Computed values

- pristine Pt(111), ordered monolayer of the amine C18H39N (R-NH2 → RNH2*, R = octadecyl), grafting density 3.75 molecules/nm², 1 per simulation cell: optB88-vdW on rev-vdW-DF2 geometries (remark: not checked against measurements; noisy by about 0.05 eV) work function of the unfunctionalized surface 6.00 eV
- pristine Ta(110), ordered monolayer of C6H6O (R-OH → RO* + ½ H2, R = phenyl), grafting density 4.35 molecules/nm², 2 per simulation cell: r2SCAN+rVV10 on rev-vdW-DF2 geometries (remark: not checked against measurements) work function of the unfunctionalized surface 4.99 eV
- uncoated W<sub>2</sub>N(001) in the tetragonal β-Mo<sub>2</sub>N structure type, ordered monolayer of the carboxylic acid C19H38O2 (R-COOH → RCOO* + ½ H2, R = octadecyl), grafting density 5.46 molecules/nm², 1 per simulation cell: r2SCAN+rVV10 on rev-vdW-DF2 geometries (remark: not checked against measurements) work function of the unfunctionalized surface 3.92 eV
- pristine Re(0001), ordered monolayer of the phosphonic acid C4H11O3P (R-PO(OH)2 → RPO3H* + ½ H2, R = butyl), grafting density 4.36 molecules/nm², 2 per simulation cell: optB88-vdW on rev-vdW-DF2 geometries (remark: not checked against measurements; noisy by about 0.05 eV) work function of the unfunctionalized surface 5.26 eV
- unmodified RuO<sub>2</sub> (110) surface, ordered monolayer of the phosphonic acid C6H7O3P (R-PO(OH)2 → RPO3H* + H*, R = phenyl, H* on a surface anion), grafting density 2.55 molecules/nm², 1 per simulation cell: BEEF-vdW on rev-vdW-DF2 geometries (remark: not checked against measurements; r2SCAN+rVV10's magnetism here may be an artefact) work function of the unfunctionalized surface 5.78 eV
- bare W(110), ordered monolayer of C6H6O (R-OH → RO* + ½ H2, R = phenyl), 4.04 molecules per nm², 2 per cell: optB88-vdW on rev-vdW-DF2 geometries (remark: not checked against measurements; noisy by about 0.05 eV) work function of the unfunctionalized surface 5.06 eV
- pristine Ag(111), ordered monolayer of the sulfonic acid C6H6O3S (R-SO3H → RSO3* + ½ H2, R = phenyl), grafting density 3.47 molecules/nm², 1 per simulation cell: optB88-vdW on rev-vdW-DF2 geometries (remark: not checked against measurements; noisy by about 0.05 eV) work function of the unfunctionalized surface 4.77 eV
- unmodified RuAl (110) surface, ordered monolayer of the sulfonic acid C6H6O3S (R-SO3H → RSO3* + ½ H2, R = phenyl), grafting density 3.19 molecules/nm², 2 per simulation cell: optB88-vdW on rev-vdW-DF2 geometries (remark: not checked against measurements; r2SCAN+rVV10's magnetism here may be an artefact; noisy by about 0.05 eV) work function of the unfunctionalized surface 4.92 eV
- pristine Cu(110), ordered monolayer of the carboxylic acid C9H18O2 (R-COOH → RCOO* + ½ H2, R = octyl), grafting density 3.72 molecules/nm², 1 per simulation cell: optB88-vdW on rev-vdW-DF2 geometries (remark: not checked against measurements; noisy by about 0.05 eV) work function of the unfunctionalized surface 4.75 eV
- pristine Rh(111), ordered monolayer of the thiol C11H24OS (R-SH → RS* + ½ H2, R = 11-hydroxyundecyl), grafting density 5.36 molecules/nm², 1 per simulation cell: optB88-vdW on rev-vdW-DF2 geometries (remark: not checked against measurements; noisy by about 0.05 eV) work function of the unfunctionalized surface 5.47 eV
- adsorbate-free θ-phase TaN(0001) with Ta as the top layer, ordered monolayer of the amine C10H6F17N (R-NH2 → RNH2*, R = 1H,1H,2H,2H-perfluorodecyl), grafting density 2.69 molecules/nm², 1 per simulation cell: r2SCAN+rVV10 on rev-vdW-DF2 geometries (remark: not checked against measurements) work function of the unfunctionalized surface 5.24 eV
- pristine Al(111), ordered monolayer of the alkyne C10H18 (R-C≡CH → RCC* + ½ H2, R = octyl), grafting density 4.84 molecules/nm², 1 per simulation cell: BEEF-vdW on rev-vdW-DF2 geometries (remark: not checked against measurements) work function of the unfunctionalized surface 4.32 eV
- bare CoSi2(111), ending in a Si-Co-Si trilayer, ordered monolayer of the carboxylic acid C5H10O2 (R-COOH → RCOO* + ½ H2, R = butyl), grafting density 5.47 molecules/nm², 2 per simulation cell: rev-vdW-DF2 (remark: not checked against measurements) work function of the unfunctionalized surface 5.31 eV
- bare Ni(111), ordered monolayer of the sulfonic acid C4H10O3S (R-SO3H → RSO3* + ½ H2, R = butyl), 3.21 molecules per nm², 1 per cell: optB88-vdW on rev-vdW-DF2 geometries (remark: not checked against measurements; noisy by about 0.05 eV) work function of the unfunctionalized surface 5.39 eV
- unmodified NiAl (110) surface, ordered monolayer of the carboxylic acid C7HF5O2 (R-COOH → RCOO* + ½ H2, R = pentafluorophenyl), grafting density 2.89 molecules/nm², 1 per simulation cell: optB88-vdW on rev-vdW-DF2 geometries (remark: not checked against measurements; noisy by about 0.05 eV) work function of the unfunctionalized surface 4.90 eV
- pristine Ir(111), ordered monolayer of the phosphonic acid C18H39O3P (R-PO(OH)2 → RPO3* + H2, R = octadecyl), grafting density 3.93 molecules/nm², 1 per simulation cell: BEEF-vdW on rev-vdW-DF2 geometries (remark: not checked against measurements) work function of the unfunctionalized surface 5.71 eV
- unmodified ZrN (100) surface, ordered monolayer of the thiol C10H5F17S (R-SH → RS* + ½ H2, R = 1H,1H,2H,2H-perfluorodecyl), grafting density 2.73 molecules/nm², 2 per simulation cell: optB88-vdW on rev-vdW-DF2 geometries (remark: not checked against measurements; noisy by about 0.05 eV) work function of the unfunctionalized surface 2.71 eV
- pristine Co(0001), ordered monolayer of the carboxylic acid C7HF5O2 (R-COOH → RCOO* + ½ H2, R = pentafluorophenyl), grafting density 3.17 molecules/nm², 2 per simulation cell: optB88-vdW on rev-vdW-DF2 geometries (remark: not checked against measurements; noisy by about 0.05 eV) work function of the unfunctionalized surface 5.24 eV